Computed values

Formula & Symmetry & Theory & Result & experiment \\
\hline
C9H7ClN2O2 & P-1, No. 2 & r²SCAN+rVV10 shifted to the HSE06 gap & static index of refraction (electronic only) 1.88; high-frequency dielectric constant 3.53; RI at 589 nm 2.05; long-wavelength Δn 0.448; birefringence Δn at 589 nm 0.741; direct optical absorption onset E_onset at 1 μm⁻¹ 2.55 eV & - \\
TlIn2UCl8 & P2/m & r²SCAN+rVV10 shifted to the HSE06 gap & static index of refraction (electronic only) 2.21; high-frequency dielectric constant 4.88; RI at 589 nm 1.96; long-wavelength Δn 0.380; birefringence Δn at 589 nm 0.366; direct optical absorption onset E_onset at 1 μm⁻¹ 1.21 eV & - \\
Nb3SI4Br3 & P3m1 & r²SCAN+rVV10 shifted to the HSE06 gap & static index of refraction (electronic only) 2.81; high-frequency dielectric constant 7.87; RI at 589 nm 2.81; long-wavelength Δn 0.446; birefringence Δn at 589 nm 0.127; direct optical absorption onset E_onset at 1 μm⁻¹ 1.52 eV & - \\
potassium strontium plutonium chloride KSrPuCl6 & P-31c, No. 163 & r²SCAN+rVV10 shifted to the HSE06 gap & static index of refraction (electronic only) 1.59; high-frequency dielectric constant 2.54; RI at 589 nm 1.61; long-wavelength Δn 0.031; birefringence Δn at 589 nm 0.033; Abbe number (ν_d) 55 & - \\
lithium radium phosphide Li4Ra3P4 & Immm, No. 71 & r²SCAN shifted to the HSE06 gap & static index of refraction (electronic only) 2.74; high-frequency dielectric constant 7.49; RI at 589 nm 3.14; long-wavelength Δn 0.106; birefringence Δn at 589 nm 0.135; direct optical absorption onset E_onset at 1 μm⁻¹ 1.84 eV & - \\
cesium thallium scandium fluoride CsTl2Sc3F12 & R-3m, No. 166 & r²SCAN shifted to the HSE06 gap+SOC & static index of refraction (electronic only) 1.57; high-frequency dielectric constant 2.45; RI at 589 nm 1.58; long-wavelength Δn 0.037; birefringence Δn at 589 nm 0.038; Abbe number (ν_d) 44 & - \\
manganese vanadium bromide MnVBr4 & P2/m, No. 10 & r²SCAN+U+rVV10 shifted to the HSE06 gap & static index of refraction (electronic only) 1.96; high-frequency dielectric constant 3.84; RI at 589 nm 2.00; long-wavelength Δn 0.059; birefringence Δn at 589 nm 0.068; Abbe number (ν_d) 30 & - \\
Sr2CrTaO6 & Fm-3m & r²SCAN+U shifted to the HSE06 gap & static index of refraction (electronic only) 2.09; high-frequency dielectric constant 4.35; RI at 589 nm 2.14; Abbe number (ν_d) 31; direct optical absorption onset E_onset at 1 μm⁻¹ 4.89 eV; calculated E_onset − E_g 1.09 eV & - \\
MoLiSiO4 & Cmcm, No. 63 & r²SCAN+U shifted to the HSE06 gap & static index of refraction (electronic only) 1.94; high-frequency dielectric constant 3.75; RI at 589 nm 1.98; long-wavelength Δn 0.070; birefringence Δn at 589 nm 0.080; Abbe number (ν_d) 30 & - \\
LiAl(CN2)2 & Pbcn & r²SCAN shifted to the HSE06 gap & static index of refraction (electronic only) 1.94; high-frequency dielectric constant 3.75; RI at 589 nm 1.97; long-wavelength Δn 0.715; birefringence Δn at 589 nm 0.769; Abbe number (ν_d) 36 & - \\
CuMgSe2O8 & P21/c, No. 14 & r²SCAN shifted to the HSE06 gap & static index of refraction (electronic only) 1.74; high-frequency dielectric constant 3.03; RI at 589 nm 1.77; long-wavelength Δn 0.054; birefringence Δn at 589 nm 0.065; Abbe number (ν_d) 39 & - \\
cerium aluminum plutonium oxide CeAl2PuO6 & C2, No. 5 & r²SCAN+U shifted to the HSE06 gap & static index of refraction (electronic only) 2.07; high-frequency dielectric constant 4.27; RI at 589 nm 2.14; long-wavelength Δn 0.040; birefringence Δn at 589 nm 0.063; direct optical absorption onset E_onset at 1 μm⁻¹ 2.69 eV & - \\
K3NaTe2O8 & P-3m1 & r²SCAN shifted to the HSE06 gap & static index of refraction (electronic only) 1.67; high-frequency dielectric constant 2.78; RI at 589 nm 1.69; long-wavelength Δn 0.035; birefringence Δn at 589 nm 0.036; Abbe number (ν_d) 35 & - \\
KCmSiS4 & P21, No. 4 & r²SCAN+rVV10 shifted to the HSE06 gap & static index of refraction (electronic only) 2.19; high-frequency dielectric constant 4.78; RI at 589 nm 2.27; long-wavelength Δn 0.086; birefringence Δn at 589 nm 0.103; Abbe number (ν_d) 20 & - \\
silver phosphide Ag3P11 & Cm, No. 8 & r²SCAN shifted to the HSE06 gap & static index of refraction (electronic only) 3.19; high-frequency dielectric constant 10.2; RI at 589 nm 3.88; long-wavelength Δn 0.047; birefringence Δn at 589 nm 0.054; direct optical absorption onset E_onset at 1 μm⁻¹ 1.99 eV & - \\
strontium uranium sulfide SrU2S6 & P-31m, No. 162 & r²SCAN+rVV10 shifted to the HSE06 gap & static index of refraction (electronic only) 2.41; high-frequency dielectric constant 5.79; RI at 589 nm 2.59; long-wavelength Δn 0.234; birefringence Δn at 589 nm 0.315; direct optical absorption onset E_onset at 1 μm⁻¹ 2.94 eV & - \\
barium strontium vanadium oxide BaSr2V2O8 & R-3m, No. 166 & r²SCAN shifted to the HSE06 gap & static index of refraction (electronic only) 1.96; high-frequency dielectric constant 3.84; RI at 589 nm 2.00; long-wavelength Δn 0.023; birefringence Δn at 589 nm 0.025; Abbe number (ν_d) 33 & - \\
Tl2CsBr2Cl & I4/mmm, No. 139 & r²SCAN+rVV10 shifted to the HSE06 gap & static index of refraction (electronic only) 1.98; high-frequency dielectric constant 3.90; RI at 589 nm 2.06; long-wavelength Δn 0.039; birefringence Δn at 589 nm 0.060; Abbe number (ν_d) 16 & - \\
Al2MgTeSe3 & P1, No. 1 & r²SCAN+rVV10 shifted to the HSE06 gap & static index of refraction (electronic only) 2.35; high-frequency dielectric constant 5.50; RI at 589 nm 2.47; long-wavelength Δn 0.024; birefringence Δn at 589 nm 0.034; Abbe number (ν_d) 15 & - \\
IrRbIO6 & P312, No. 149 & r²SCAN shifted to the HSE06 gap & static index of refraction (electronic only) 2.13; high-frequency dielectric constant 4.56; RI at 589 nm 2.00; long-wavelength Δn 0.475; birefringence Δn at 589 nm 0.386; direct optical absorption onset E_onset at 1 μm⁻¹ 1.67 eV & - \\
sodium actinium osmium oxide NaAc2OsO6 & P21/c, No. 14 & r²SCAN shifted to the HSE06 gap & static index of refraction (electronic only) 2.13; high-frequency dielectric constant 4.52; RI at 589 nm 2.21; long-wavelength Δn 0.044; birefringence Δn at 589 nm 0.074; direct optical absorption onset E_onset at 1 μm⁻¹ 2.81 eV & - \\
trichlorotriamminerhodium(III) & P21/m, No. 11 & r²SCAN+rVV10 shifted to the HSE06 gap & static index of refraction (electronic only) 1.81; high-frequency dielectric constant 3.26; RI at 589 nm 1.84; long-wavelength Δn 0.033; birefringence Δn at 589 nm 0.038; Abbe number (ν_d) 33 & Rh(NH3)3Cl3 (phase not stated): refractive index = 1.766 (least principal value) \\
rubidium sodium iridium bromide Rb2NaIrBr6 & P-3m1, No. 164 & r²SCAN+rVV10 shifted to the HSE06 gap & static index of refraction (electronic only) 1.86; high-frequency dielectric constant 3.46; RI at 589 nm 1.91; long-wavelength Δn 0.020; birefringence Δn at 589 nm 0.025; Abbe number (ν_d) 21 & - \\
cesium strontium titanium fluoride CsSrTiF6 & Imma, No. 74 & r²SCAN+U shifted to the HSE06 gap & static index of refraction (electronic only) 1.48; high-frequency dielectric constant 2.20; RI at 589 nm 1.49; long-wavelength Δn 0.025; birefringence Δn at 589 nm 0.026; Abbe number (ν_d) 73 & - \\